Simulation summary

| Compound | Symmetry | Theory | Remark | Mixing energy relative to Ta3Sb and Ta3Sn in the Pm-3n structure [meV/atom] |
|---|---|---|---|---|
| Ta6SnSb | Pm-3, #200 | LDA | doubtful: it includes the strain energy of another functional's geometry | -4.417 |